Simulation summary

Calculations on Mo1 S1 Se1 (C2/m) ((100) plane strained biaxially by +2%) with PBE+D3(BJ) (remark: doubtful) yield an electron effective mass m* of 0.69 m₀. Calculations on nitratine (NaNO3) (R-3c) with GGA-PBE yield an electron effective mass m* of 2.46 m₀.